Si2V (space group P6222), F trapped at a vacancy of Si, F next to 2 V and 4 Si, including the vacancy's formation, F taken from F2 gas, removed Si referred to the pure element
functional: PBEsol on rescaled r2SCAN geometries
remark: not checked against measurements
solution energy without ZPE correction: 0.90 eV
impurity solution energy after r2SCAN zero-point correction: 0.92 eV

rhombohedral perovskite AlLaO3, vanadium incorporated on the Al sublattice, in its lowest form at each charge
functional: DD-r2SCAN
remark: rough, as the host's stress is far from linear; not checked against measurements
pressure derivative of the (+1/0) level position above the valence-band maximum: 19 meV/GPa
pressure coefficient of E_C − ε(+1/0): -28 meV/GPa

Co(0001) (clean surface), surface Co atom (bonded to 9 Co, and to N of the adsorbate; 0.2 Å above the adsorbate-free surface's top heavy atom; one of 2 alike) beside the adsorbed product of the step SiH3(NiPr2) → SiH3* + NiPr2*, coverage 1.19 per nm²
functional: PBEsol ΔSCF on r2SCAN+rVV10 geometries
remark: its lab check passed, but had no case like this; the product may have lower forms; about the mean of a spin-split line
E_B(Co 2p3/2) − E_B(substrate Co 2p3/2): -0.09 eV

In-Ga-Zn oxide (amorphous, 2:3:1 metal atomic ratio), In atom (neighbours O at 2.12, 2.15, 2.17, 2.21 and 2.38 Å; H at 2.08 Å; nearest metal Ga at 2.92 Å; 2.08 Å from the defect) at an O vacancy with one H 3.3 Å away (charge 0; as H on metal; the missing O was bonded to 2 In, 1 Ga and 1 Zn; the metals nearest to the vacant site are In at 1.9 Å, In at 2.0 Å, In at 2.6 Å, In at 2.8 Å and Ga at 3.4 Å)
functional: r²SCAN
remark: a learned potential made the glass; this form is never the stable one in HSE06
N_s↑ − N_s↓ in the atom's PAW sphere: 0.001 electrons
spin-up minus spin-down p occupancy of the atom's PAW sphere: 0.000 electrons
net spin of d character in the atom's projector augmented-wave sphere: 0.000 electrons

rock salt MgO, Li incorporated on the Mg sublattice adjacent to N incorporated on the O sublattice, charge +1, spin 1/2, about C1 symmetry, nucleus: O with 6 Mg at 2.09 to 2.16 Å, 2.77 Å from the atom with the most spin
functional: HSE
remark: this charge is never the stable one
¹⁷O hyperfine coupling (A_xx + A_yy + A_zz)/3: -2.05 MHz
A_dip(¹⁷O) (A∥ = A_iso + 2A_dip): -3.44 MHz
integrated spin magnetization in the atom's Voronoi volume: 0.018 electrons
site-projected net spin of p character (PAW sphere): 0.015 electrons

monoclinic O2Zr, Sr incorporated on the Zr sublattice adjacent to Ta incorporated on the Zr sublattice, charge -2, spin 1/2, about C1 symmetry, nucleus: Ta with 7 O at 1.95 to 2.27 Å, part of the defect and with the most spin
functional: HSE
integrated spin magnetization in the atom's Voronoi volume: 0.638 electrons
N_s↑ − N_s↓ in the atom's PAW sphere: 0.077 electrons
site-projected net spin of p character (PAW sphere): 0.001 electrons
d contribution to the site's PAW-sphere spin magnetisation: 0.631 electrons
f-orbital spin population in the atom's PAW sphere: 0.001 electrons

cubic Y2O3 (space group Ia-3), Ti on Y's site, on the Y site with 6 O neighbours at a mean 2.28 Å, net spin 0 μB at charge +1 and 1 μB at charge 0
functional: HISS
remark: the host also self-traps holes; such values missed their lab check
photon energy of vertical emission on hole capture at charge 0, if radiative: 2.47 eV
optical ionization energy (vertical) for hole detrapping from charge +1: 5.22 eV

gas-phase dissociation GeMe3(dmp)⁺ (rearranged) → GeMe2(dmp)⁺ + CH3, dmp: 3-dimethylaminopropyl
functional: ωB97M-V//ωB97X-D3(BJ)
remark: not checked against measurements
reaction energy for dissociation at 0 K: 0.20 eV

RhH(CO)3 + SiHCl3 → RhH2(SiCl3)(CO)3 (gas phase, oxidative addition)
functional: transition-state theory with Eckart tunneling on PW6B95-D3(BJ)//ωB97X-D3(BJ)
remark: the same calculation in ωB97M-V missed its lab check on rates; overstated, as the saddle lies below the reactants; may be far slower at low pressure
log10(k_∞/cm³ molecule⁻¹ s⁻¹) at 100 °C: -14.6
log10(k_∞/cm³ molecule⁻¹ s⁻¹) at 200 °C: -14.8
log10(k_∞/cm³ molecule⁻¹ s⁻¹) at 300 °C: -15.0
log10(k_∞/cm³ molecule⁻¹ s⁻¹) at 400 °C: -15.0

single Ru adatom at a triangular-microfacet step edge (B step) on the (111) face of Au
functional: GGA-PBEsol
remark: the adatom is metastable, as it's lower once it enters or rearranges the surface
E(step foot) − E(terrace): -1.105 eV

scandium diffusing through bulk rhodium
functional: RPBE
remark: the same calculation in r2SCAN missed its lab check
Q (formation + migration): 3.25 eV

m-HfO2, S incorporated on the O sublattice adjacent to Sr incorporated on the Hf sublattice, charge +1, spin 1/2, on the O site with 3 Hf at a mean 2.08 Å, about C1 symmetry, nucleus: O with 1 S at 2.03 Å and 3 Hf at 2.15 to 2.21 Å, 2.03 Å from the atom with the most spin
functional: r2SCAN on HSE06 geometries
remark: this charge is never the stable one; in a test radical the isotropic part was over 25% off the all-electron value
¹⁷O hyperfine coupling (A_xx + A_yy + A_zz)/3: -59.5 MHz
A_dip(¹⁷O) (A∥ = A_iso + 2A_dip): -35.6 MHz

MoCl4* scission to MoCl3* + Cl* on Si-terminated Mo3Si (110) precovered by 7.4 Cl nm⁻², 1.35 nm² cell
functional: harmonic transition-state theory on optB88-vdW//rev-vdW-DF2
remark: the same calculation in rev-vdW-DF2 missed its lab check on clean surfaces' barriers; the layer rearranges into a higher form than its reference, and a lower one may exist; any barrier to entering the layer is left out; may be too fast, as any rise to the separated fragments isn't counted
log10 of the reactive sticking coefficient at 300 °C, neglecting site blocking by the layer: -5.9

anatase O2Ti, Y incorporated on the Ti sublattice adjacent to Y incorporated on the Ti sublattice, charge -1, spin 1/2, about C1 symmetry, nucleus: Ti with 6 O at 1.84 to 2.05 Å, 2.05 Å from the atom with the most spin
functional: r2SCAN on HSE06 geometries
e²qQ/h of ⁴⁷Ti: 25.5 MHz
integrated spin magnetization in the atom's Voronoi volume: -0.028 electrons

rutile GeO2, N incorporated on the O sublattice, net spin 1 μB at charge 0 and 0 μB at charge -1
functional: DD-r2SCAN
remark: such values missed their lab check
E_rel (q = 0, from the q = -1 geometry): 1.25 eV
Huang-Rhys parameter for charge state 0, from the relaxed geometry of charge state -1: 22
effective phonon energy ħΩ in charge state 0, along the 0/-1 configuration coordinate: 49 meV
E_rel (q = -1, from the q = 0 geometry): 1.24 eV
Huang-Rhys parameter for charge state -1, from the relaxed geometry of charge state 0: 21
effective phonon energy ħΩ in charge state -1, along the 0/-1 configuration coordinate: 52 meV

Si(100)-(2×1), with one F on each dimer atom, C atom (in C4F5; bonded to 2 C, and to Si of the surface) of reacted hexafluorobutadiene (split into C4F5 (on Si) and F (on Si)), coverage 0.85 per nm²
functional: PBEsol ΔSCF on r2SCAN+rVV10 geometries
remark: its lab check passed, but had no case like this; other products may be lower
C 1s binding energy (referenced to the vacuum level of the adsorbate-free surface, calibrated to one measured line): 290.78 eV

Si dangling bond plus S, back-bonded to two Si and one O, near the interface of a HfO2/SiO2 stack on Si(001), 0.5 Å into the Si from interface 4, the lower (001) face of Si against SiO2
functional: r²SCAN
remark: one site in one model; the site was built around H, so may be tight; a lower structure may be missing; the passivant also bonds to other atoms; its rebonding leaves an atom further out short of a bond; not checked against measurements
energy gain on capture of a free S atom (positive if bound) without change of the charge state 0: 4.15 eV
BE relative to gas-phase atomic S (E_F − E_V = 0 in Si, positive = favorable binding): 4.15 eV

O diffusion in bulk Ru
functional: rev-vdW-DF2
remark: the same calculation in r2SCAN missed its lab check
E_mig (interstitial O): 1.01 eV

zinc blende GaP (space group F-43m), Pt incorporated on the Ga sublattice, net spin 1 μB at charge -2 and 0 μB at charge -3
functional: r²SCAN
remark: such values missed their lab check
E_rel (q = -2, from the q = -3 geometry): 0.17 eV
Huang-Rhys parameter for charge state -2, from the relaxed geometry of charge state -3: 9.9
effective phonon energy ħΩ in charge state -2, along the -2/-3 configuration coordinate: 15 meV
E_rel (q = -3, from the q = -2 geometry): 0.15 eV
Huang-Rhys parameter for charge state -3, from the relaxed geometry of charge state -2: 9.4
effective phonon energy ħΩ in charge state -3, along the -2/-3 configuration coordinate: 14 meV

CHCNH adsorbed on the Al/Cu-terminated (101) surface of θ-CuAl2
functional: rev-vdW-DF2
minimum adsorbate–surface C–Al distance: 2.08 Å
minimum adsorbate–surface C–Cu distance: 2.18 Å
minimum adsorbate–surface N–Al distance: 1.96 Å
minimum adsorbate–surface N–Cu distance: 2.14 Å
C–H bond length in the adsorbate: 1.10 Å
C–C bond distance in the adsorbate: 1.43 Å

wurtzite BeO with Zn on 25% of the cation sites, stress-free, one quasi-random Be36Zn12O48 cell, single domain
functional: HSE
remark: not checked against measurements
e33: 0.52 C/m2
e31: -0.30 C/m2
e15: -0.15 C/m2
e31,f: -0.45 C/m2

CuLaP2S6 (monolayer, CuInP2S6-type), relaxed from a polar start, dipole pointing down
functional: GGA-PBEsol
remark: the same calculation in r2SCAN+rVV10 missed its lab check; another form is lower than the polar one
z of the mobile cation relative to the layer's middle: 1.277 Å

bare a-Al2O3, etch step *AlCl2 + HCl(g) → *AlCl2-Cl + H (on 1 O) (HCl splitting its H-Cl bond; once the site has reacted with 2 HCl), at a site with one Al that starts bonded to O at 1.84, O at 1.87, O at 1.90, Cl at 2.12 and Cl at 2.39 Å, 1.11 nm² cell
functional: transition-state theory on HSE06-D3(BJ)//r2SCAN+rVV10
remark: not checked against measurements; a barrierless path may exist; a higher saddle may lie on the way; a lower path may exist; one patch of a glass that a learned potential made
log10 of the reaction rate per free site in s⁻¹ from the gas phase at 1 Torr and 250 °C: 2.7
log10 of the reaction rate per free site in s⁻¹ from the gas phase at 1 Torr and 600 °C: 2.5
decadic logarithm of the barrier-crossing rate constant in s⁻¹ from the adsorbed state at 25 °C: 1.4
decadic logarithm of the barrier-crossing rate constant in s⁻¹ from the adsorbed state at 250 °C: 6.1
decadic logarithm of the barrier-crossing rate constant in s⁻¹ from the adsorbed state at 600 °C: 8.6

a single Ir adatom at a B step (with a triangular microfacet) of Zr(0001)
functional: transition-state theory on RPBE with PBEsol's prefactor
remark: the same calculation in r2SCAN+rVV10 missed its lab check on barriers; the program warned about an electronic state; the slab's magnetism may be an artefact; only a scale, as the barrier is under 3 kT
hop frequency per pathway along the bottom of the step at 250 °C: 1.3e+11 s⁻¹
hop frequency per pathway along the bottom of the step at 400 °C: 2.3e+11 s⁻¹